* monoclinic HfO2 (P21/c), interstitial Ag: r2SCAN with HSE06 band edges (remark: a lower state may be missing; the carriers may be the host's own; such peaks were too low in GaN) PL peak position for radiative electron capture by the +2 charge state 2.75 eV
* dissociative electron capture by gaseous In(O₂CH)₂ to form the In(O₂CH)⁻ anion and neutral O₂CH: CCSD(T)//ωB97X-D3(BJ) (remark: not checked against measurements) thermochemical threshold at 0 K 2.00 eV
* nickel monoaluminide (Pm-3m), randomly located carbon interstitial defects (C_i), 11.8 for every 100 sites of the host lattice, starting from the site picked by a DFT search, stationary atoms, mean over transport directions: r2SCAN + Kubo-Greenwood on PBEsol geometries (remark: not checked against measurements; the interstitials may not be on their most stable site; another site could change it twofold or more; many interstitials left their starting site; the lattice partly rebuilt itself on relaxing; a cell changed shape, which a film might not allow; not fully relaxed) ρ_res 139 μΩ·cm, concentration-normalised residual resistivity of the defects 12 μΩ cm per % of sites
* Si-O bond breaking (Ga silicate cluster: Si(OH)₃-OGa(OH)₂(H₂O), etchant: HF + H₃O⁺, solvent: water), 3 additional explicit water molecules, 1 M preassociated etchant, associative pathway: PBE0-D3(BJ)/SMD//B3LYP-D4 (remark: this method missed its lab check; in ωB97M-V/SMD it lies below a neighboring minimum, so is no barrier from that side; includes the metal's uptake of water; the metal may hold too few waters; forms with a further bridge, which can be much lower, were left out) TS4 Gibbs energy ΔG referenced to the separate reactants at 25 °C (transfer of hydrogen) -2.6 kJ/mol
* wurtzite GaN with 16.7% In on the cation sublattice, (0001)-oriented film at -3% biaxial strain, single Ga₄₀In₈N₄₈ special quasirandom structure: DFT (r2SCAN) (remark: not checked against measurements) ε_⊥(0) relative to c at fixed strain 9.42, low-frequency dielectric constant for E ∥ c, clamped cell 10.91
* bare W(110), surface W atom (bonded to H and 10 W, and to N and Zr of the adsorbate; level with the adsorbate-free surface's top heavy atom) beside reacted Zr(NMe2)4 (split into C8H23N4Zr (on W) and H (on W)), coverage 0.88 per nm²: r2SCAN+rVV10 (remark: other products may be lower) tungsten–hydrogen bond length 2.00 Å, length of the shortest tungsten–tungsten bond 2.64 Å, largest bond length d(W–W) 3.38 Å, surface–adsorbate W–N bond length 2.31 Å, surface–adsorbate W–Zr bond length 2.94 Å
* H_i in a-In-Zn-O (In:Zn = 1:5), 150-atom model no. 3: DFT (r2SCAN) (remark: a learned potential made the glass; not checked against measurements) all-O-site mean energy relative to the global minimum found, q = +1 0.78 eV, root-mean-square deviation of the site energy from its mean over all O sites, q = +1 0.36 eV
* gas-phase ligand exchange Ir(acac)(cod) + AlH3 → IrH(cod) + AlH2(acac), acac: acetylacetonate, cod: 1,5-cyclooctadiene: PW6B95-D3(BJ)//ωB97X-D3(BJ) (remark: not checked against measurements) relative enthalpy ΔH of the singlet TS in step 2 of 2 at 298 K (separated reactants as zero) -172.9 kJ/mol
* isolated neutral Ni–Nb diatomic system, lowest-lying state found, unrestricted orbitals: scalar-relativistic Hartree-Fock (remark: unlike r2SCAN's) difference between the numbers of majority- and minority-spin electrons at 1.1 Å 5
* InP (F-43m) at a substitutional Te doping level of 6.1×10²⁰ cm⁻³ (P-site dopant fraction x = 3.12%), ordered doping with neutral centers, lattice parameters constrained to undoped r2SCAN+rVV10 values, excluding spin-orbit coupling: TASK on r2SCAN geometries (remark: not checked against measurements; the sampled k-points may miss some valleys) ε_F − ε_c 0.735 eV
* Si in place of one Ti atom 4.0 Å below the Al-terminated Al3Ti(110) surface, Si relaxes off the site: BEEF-vdW on rescaled rev-vdW-DF2 geometries (remark: the same calculation in rev-vdW-DF2 missed its lab check on pure metals) reaction energy ΔE for host + Si(s) → Si-substituted host + Ti(s) 2.16 eV
* gas-phase dissociative ionization e⁻ + SeEt2 → SeEt + C2H5⁺ + 2 e⁻: B2GP-PLYP-D3(BJ)//ωB97X-D3(BJ) (remark: not checked against measurements) thermochemical threshold at 0 K 10.61 eV
* Mn adatom on free-standing O-doped 1H-WS₂ monolayer (one upper-face S replaced by O): r2SCAN+rVV10 (remark: not checked against measurements; assumes that the spin changes freely) E_b(top→bottom) through the sheet, referenced to the landing site 3.76 eV, ΔE‡ for upward passage through the sheet, relative to the landing site on the lower face 3.32 eV
* gas-phase reaction GaMe2(NEt2) → GaHMe2 + EtN=CHMe: ωB97M(2)//PBE0-D3(BJ) (remark: not checked against measurements) molar enthalpy of reaction, Δ_rH_m, at 298 K 125.0 kJ/mol
* low-cristobalite SiO₂(101) with 4.9 single silanol groups per square nanometre, reaction O-H* + O-BCl2* → (O)2BCl* + HCl (later ligand exchange; following O-H* + BCl3 → O-BCl2* + HCl; the grafted B is bonded to one O of the surface), periodic surface cell, 1.63 nm²: r2SCAN+rVV10 (remark: not checked against measurements) ΔE_rxn (separated products) 0.52 eV, surface reaction energy excluding product desorption 0.12 eV, product desorption energy 0.40 eV
* germanium (Fd-3m), perfect dislocation with an angle of 60° between Burgers vector and line direction, Burgers vector 1/2⟨110⟩, line along ⟨110⟩, glide plane (111), core structure: shuffle set, reconstructed, split or spread over 6 Å, dipole array with cores 18 Å apart: DFT (r2SCAN) (remark: not checked against measurements; the cell has little or no gap, so it may not be converged; a split core, whose energy depends on the cell; depends a little on where the elastic correction puts the line) E_core (r_c = b) 0.245 eV/Å
* isolated neutral He–Pb diatomic system, head-on impact, CM-frame energies, lowest electronic state obtained: scalar-relativistic MP2 (remark: not checked against measurements) classical turning point at 300 eV 0.4948 Å, classical turning point at 1000 eV 0.313 Å, classical turning point at 3000 eV 0.1893 Å
* C (Fd-3m), Ti on C's site, in its lowest form at each charge: DD-r2SCAN lowest of the three principal elastic dipole components, charge -1, Fermi level pinned to the VBM (positive = lattice dilation) 34.1 eV, intermediate principal component of the defect elastic dipole in charge state -1, Fermi energy at the valence-band maximum, positive for a defect that expands the host 34.1 eV, largest principal value of the elastic dipole tensor in charge state -1 with the Fermi level at the VBM (positive for lattice expansion) 42.0 eV
* carbon-doped oxide (SiCOH) with one CH3 per Si (amorphous Si₂₂C₂₂O₃₃H₆₆ model), reaction Si-O + H2 → Si-H + H-O of one molecule with one Si-O bond, cleavage of one 1.63 Å bond chosen for a low-lying product, between an attacked Si bonded to 3 O and 1 C and a leaving O bridging 2 Si at an angle of 135°: rev-vdW-DF2 on r2SCAN+rVV10 geometries (remark: not checked against measurements; the glass is a bond-switching model) energy of the molecular precursor state relative to the gas-phase molecule plus the empty glass 0.35 eV
* the gas-phase dissociation TaCl4(NH2)⁺ → TaCl3(NH2)⁺ + Cl: ωB97M-V//ωB97X-D3(BJ) (remark: not checked against measurements) ΔE of dissociation at 0 K 1.11 eV
* reaction in which peracetic acid oxidizes the Ge–Si bond of the SiGe model cluster Ge(GeH₃)₂(OH)–SiH₃ in water, 1 M etchant, +3 explicit H2O, multi-step oxidation: PBE0-D3(BJ)/SMD//B3LYP-D4 (remark: this method missed its lab check) ΔG_RC relative to isolated reactants (T = 25 °C) 12.8 kJ/mol, G(intermediate) − G(separated reactants) with the bond still intact at 25 °C 51.7 kJ/mol, Gibbs energy of the second transition state relative to the separated reactants (Ge-O forms, Ge-Si breaks and O-O breaks, 25 °C) 59.0 kJ/mol, Gibbs free energy of the product complex relative to the separated reactants at 25 °C -413.2 kJ/mol
* amorphous In-Ga-Zn-O (In:Ga:Zn = 1:2:1), O atom (bonded to 2 In and 1 Ga; to 2 In and 2 Ga without the defect; 2.67 Å from the defect) at interstitial H (charge -1; as H on metal; nearest metals Ga at 1.6 Å, Zn at 2.1 Å, Ga at 2.7 Å, Ga at 3.1 Å and Ga at 3.2 Å): DFT (r2SCAN) (remark: not checked against measurements; a learned potential made the glass; usually not the lowest form at this charge; includes a lasting rearrangement of the glass; without the cell's charged background, about 0.2 eV higher per unit of positive charge; with the core hole its sign may differ) initial-state O 1s core-level shift (CLS) from the mean O binding energy in the defect-free film -0.09 eV, initial-state oxygen 1s core-electron binding energy minus that of the same atom without the defect -0.28 eV
* isolated neutral Ti–Rh diatomic system, most stable electronic state found: scalar-relativistic r2SCAN energy separation of the two lowest-lying electronic configurations found at an internuclear distance of 1.5 Å 0.05 eV
* surface-hydroxylated m-ZrO₂(-111) (4.5 OH_br/nm²), surface Zr atom (bonded to 6 O, and to I of the adsorbate; 1.8 Å below the adsorbate-free surface's top heavy atom; one of 2 alike) beside reacted SiH2I2 (split into SiH2 (on O and Zr), I (on Zr) and I (with no bond to the surface)), coverage 0.75 × 10¹⁴ cm⁻²: HSE06 ΔSCF on r2SCAN+rVV10 geometries (remark: its lab check passed, but had no case like this; other products may be lower; less sure for a transition metal in a compound) Zr 3d5/2 CLS relative to the substrate component 0.18 eV
* aqueous-phase silicon–oxygen bond cleavage by HF with participation of H₃O⁺ in hydrogen silsesquioxane modeled as the SiH₃–OSiH₃ cluster, 3 more waters included explicitly, 1 mol dm⁻³ etchant with its components already associated, proceeds associatively, not by the lowest path found: LC-ωPBE-D3(BJ)/SMD//B3LYP-D4 (remark: this method missed its lab check; rough, as a constrained structure stands in for a saddle) activation free energy at 25 °C (largest rise from the reactants or any earlier minimum) 61.5 kJ/mol
* 4H-SiC (P63mc), Be on C's site, on the quasi-cubic site of C, net spin 1 μB at charge -1 and 0 μB at charge -2: DFT (r2SCAN) (remark: the same atoms are lower as another defect; this method missed its lab check) (2-/-) thermodynamic transition level above the valence band edge 1.91 eV, (2-/-) thermodynamic transition level below the conduction band edge 0.70 eV [measured: SiC (6H, P63mc): defect level above the valence band = 0.6 eV (for Be, acceptor, second level, thermal ionisation); SiC (phase not stated): defect level above the valence band = 0.42 eV (for Be, Hall mobility, acceptor, one of two levels of double acceptor, simplified analysis, Hall measurements)]
* a-In-Zn-O (cation ratio In:Zn = 1:2), O atom (neighbours Zn at 1.96 Å (which has 4 O), Zn at 2.02 Å (4 O), Zn at 2.02 Å (5 O), In at 2.16 Å (5 O); 2.48 Å from the defect) at interstitial H (charge 0; as H on metal; nearest metals Zn at 1.7 Å, In at 2.1 Å, In at 2.5 Å, Zn at 2.9 Å and Zn at 3.0 Å): LAK on r2SCAN geometries (remark: a learned potential made the glass; the structure isn't a minimum in HSE06; this form is never the stable one in HSE06) Fermi contact coupling A_iso of ¹⁷O -32.2 MHz, ¹⁷O hyperfine tensor eigenvalue closest to zero -9.1 MHz, intermediate-magnitude ¹⁷O A-tensor principal component -9.3 MHz, ¹⁷O hyperfine coupling A_zz (largest-magnitude principal value) -78.1 MHz
* CdPd₃O₄ (Pm-3n), at the r2SCAN equilibrium geometry: DFT (r2SCAN) (remark: it has a gap, or nearly one, in some functional, so may be no metal) v_F (Fermi-surface average) 2.04 ×10⁵ m/s
* alpha-molybdenum(IV) telluride, Cl in an interstitial position, each chemical potential set to the energy per atom of the pure element: r2SCAN+rVV10 with HSE06 band edges (remark: a lower state may be missing; not converged with the cell's size; not checked against measurements) defect formation energy at mid-gap 1.05 eV, energetically most favorable charge state, Fermi level halfway between VBM and CBM -1 e
* beta-Ga2O3 (C2/m), interstitial P, in the lowest form on its migration path: hybrid DFT (HSE06) (remark: not checked against measurements) lowest of the three principal elastic dipole components, charge +3, Fermi level pinned to the VBM (positive = lattice dilation) 20.8 eV, intermediate principal component of the defect elastic dipole in charge state +3, Fermi energy at the valence-band maximum, positive for a defect that expands the host 23.3 eV, largest principal value of the elastic dipole tensor in charge state +3 with the Fermi level at the VBM (positive for lattice expansion) 38.2 eV
* gas-phase dissociative electron attachment e⁻ + BCl2(OiPr) → BCl2⁻ + OiPr: r2SCAN-D4//ωB97X-D3(BJ) (remark: not checked against measurements) thermochemical threshold at 0 K 4.45 eV
* isolated neutral Ar–Os diatomic system, most stable electronic state found: scalar-relativistic r2SCAN HOMO eigenvalue at an interatomic distance of 0.7 Å -7.00 eV, HOMO eigenvalue at an interatomic distance of 0.8 Å -5.92 eV, HOMO eigenvalue at an interatomic distance of 0.9 Å -5.32 eV, HOMO eigenvalue at an interatomic distance of 1 Å -5.28 eV, HOMO eigenvalue at an interatomic distance of 1.1 Å -5.43 eV, HOMO eigenvalue at an interatomic distance of 1.2 Å -5.23 eV